Compound & Space group & Case & Functional & Remark & Result \\
\hline
gas-phase reaction SiMe2(NMe2)2 + H2O → SiMe2(NMe2)(OH) + HNMe2 & - & - & CCSD(T)//PBE0-D3(BJ) & not checked against measurements & 298 K reaction enthalpy -42.0 kJ mol⁻¹ \\
germanium (100) surface, initially bare with p(2×2) buckled dimers, after adsorption of 3.1 × 10¹⁴ HBr molecules/cm² & - & 1.28 nm² supercell & r2SCAN+rVV10 & this method missed its lab check on level shifts & shift of the vacuum level from the unmodified surface, relative to the potential deep in the slab 0.73 eV \\
interstitial hydrogen in amorphous InGaZnO$_4$ & - & E$_F$ = E$_C$, 64 sampled sites capable of trapping electrons & r2SCAN meta-GGA & a learned potential made the glass & sites stable in the +1 charge state, as a share of all sites 100 % \\
amorphous InGaZnO_x (In/Ga/Zn molar ratio 4/2/3) & - & O atom (bonded to 1 In, 1 Ga and 2 Zn; 3.44 Å from the defect) at interstitial H (charge -1; as a hydroxyl; nearest metals Zn at 2.4 Å, Ga at 2.5 Å, Zn at 3.0 Å, In at 3.2 Å and Ga at 3.3 Å) & HSE06 on r2SCAN geometries & such values missed their lab check; a learned potential made the glass; it may ionize in a larger cell; metals trap two of the electrons, and in HSE06 such forms are almost never as stable as charge +1; includes a lasting rearrangement of the glass & ¹⁷O QCC (C_Q) 2.84 MHz \\
the aqueous cleavage of the Si-O bond of Si(OH)2F-OSiH3 (a cluster model of SiO2) by water (helped by NH4⁺) & - & 3 further explicit waters, etchant at 1 mol/L, associative path & PBE0-D3(BJ)/SMD//B3LYP-D4 & this method missed its lab check & effective activation Gibbs energy at 25 °C (maximum rise above the lowest preceding minimum, reactants included) 60.0 kJ mol⁻¹; log10 k (Eyring, per bond, k in s⁻¹, 25 °C, 1 M etchant) 2.3 \\
an isolated pair of neutral N and Sc atoms & - & lowest electronic state found, relative to the separate atoms & scalar-relativistic PBE0 & not checked against measurements & interaction energy ΔE$_{int}$ at 0.35 Å 942.1 eV; interaction energy ΔE$_{int}$ at 0.4 Å 683.2 eV; interaction energy ΔE$_{int}$ at 0.45 Å 510.7 eV; interaction energy ΔE$_{int}$ at 0.6 Å 215.3 eV; interaction energy ΔE$_{int}$ at 0.7 Å 118.4 eV; interaction energy ΔE$_{int}$ at 0.8 Å 64.51 eV \\
*CH$_3$NCH$_2$ + *O → *CH$_3$NCH + *OH on Mo(321) & - & - & r2SCAN+rVV10//rev-vdW-DF2 & not checked against measurements & reaction energy with each species adsorbed separately 0.28 eV \\
cubic Y2O3 & Ia-3 & Nb on Y's site, on the 8a site with 6 O neighbours at a mean 2.28 Å & r2SCAN with HSE06 band edges & less sure for a partly filled d or f shell; the host's gap may be too narrow & (2+/+) thermodynamic transition level above the valence band edge 3.69 eV; (2+/+) thermodynamic transition level below the conduction band edge 1.96 eV; (+/0) thermodynamic transition level above the valence band edge 4.53 eV; (+/0) thermodynamic transition level below the conduction band edge 1.13 eV; (0/-) thermodynamic transition level above the valence band edge 5.01 eV; (0/-) thermodynamic transition level below the conduction band edge 0.64 eV \\
amorphous InGaZnO_x (In/Ga/Zn molar ratio 2/1/2) & - & Ga atom (bonded to 4 O; 3.67 Å from the defect) at an O vacancy (charge 0; the missing O was bonded to 1 In, 1 Ga and 1 Zn; nearest metals Zn at 1.7 Å, In at 1.8 Å, Ga at 2.4 Å, Zn at 2.9 Å and In at 3.2 Å) & r2SCAN meta-GGA & not checked against measurements; a learned potential made the glass; with the core hole its sign may differ & initial-state gallium 1s core-electron binding energy minus its mean value in the film without defects -0.14 eV; initial-state Ga 1s core-level binding energy shift relative to the same atom in the defect-free structure 0.16 eV \\
wurtzite AlN with Mg on 8.33% of the cation sites and Si on 8.33% of the cation sites & - & (0001) film at -3% biaxial strain, one quasi-random Al40Mg4Si4N48 cell & r2SCAN+rVV10 & not checked against measurements & v$_L$ along c at constant D 11.64 km/s \\
As$_2$Se$_3$ & C2/m & Cu atom occupying an As lattice site, 4i site, CN = 6 (Se), mean d = 2.68 Å & DD-RSH-CAM & less sure for a partly filled d or f shell; a charge may not be stable; a lower state may be missing; this method missed its lab check & (2-/4-) thermodynamic transition level above the valence band edge 0.90 eV; (2-/4-) thermodynamic transition level below the conduction band edge 0.04 eV \\
amorphous SiOCN (hydrogen content 11 at.%, cell composition Si$_{40}$O$_{40}$N$_{18}$C$_{10}$H$_{14}$) & - & one H2O molecule, site of lowest insertion energy in one supercell, nearest atom of the unperturbed glass 2.21 Å from its center, tightest contact H–O 1.85 Å & PBE0-D3(BJ) on r2SCAN+rVV10 geometries & not checked against measurements; the glass is a bond-switching model; for the intact gas, which may also react with the glass & energy of solution from the gas phase (negative if energetically favourable) -0.74 eV \\
Si(CH3)2* → SiCH3* + CH3* on Ru(0001) & - & - & harmonic transition-state theory on rev-vdW-DF2 & this method missed its lab check on barriers & log10(k$_f$/s⁻¹) at 200 °C 10.8; log10(k$_f$/s⁻¹) at 300 °C 11.2; log10(k$_f$/s⁻¹) at 400 °C 11.4; common logarithm of the rate constant of the back reaction in s⁻¹ per site, at 300 °C and unit coverages 5.7 \\
gas-phase ligand exchange ScCp3 + Al(CH3)3 → Sc(CH3)Cp2 + Al(CH3)2Cp & - & - & transition-state theory with Eckart tunneling on PBE0-D3(BJ)//ωB97X-D3(BJ) & not checked against measurements; overstated, as the saddle lies below the reactants & log10 of the high-pressure-limit rate constant (cm³ molecule⁻¹ s⁻¹) at 100 °C -14.9; log10 of the high-pressure-limit rate constant (cm³ molecule⁻¹ s⁻¹) at 200 °C -14.8; log10 of the high-pressure-limit rate constant (cm³ molecule⁻¹ s⁻¹) at 300 °C -14.7; log10 of the high-pressure-limit rate constant (cm³ molecule⁻¹ s⁻¹) at 400 °C -14.7 \\
TiSi2 & Fddd & free-standing 0.87 nm thick (111) film, with a the shortest axis and c the longest, 14 atomic layers, both faces Si-terminated and cut 0.28 Å above the next Si layer & r2SCAN meta-GGA & this method missed its lab check on elements' work functions; partly reconstructed from the ideal cut & WF 5.03 eV \\
monoclinic Ga$_2$O$_3$ & - & vacancy-H pair ($\mathrm{V_{Ga}}$–$\mathrm{H_{i}}$), defect charge -1, S = 1/2, Ga position (4 × O, d$_{avg}$ = 1.84 Å), ~Cs point symmetry & HSE06 hybrid DFT & - & total net spin on gallium atoms -0.02 electrons; total net spin on hydrogen atoms 0.00 electrons; total net spin on oxygen atoms 1.02 electrons \\